Calculations on hexagonal Ba₃SbBO₃ (space group P6₃/mmc, no. 194) with r²SCAN+rVV10 yield a density of 5.04 g/cm³, an energy relative to the most stable decomposition products of -47 meV/atom and a cohesive energy of 5.61 eV/atom.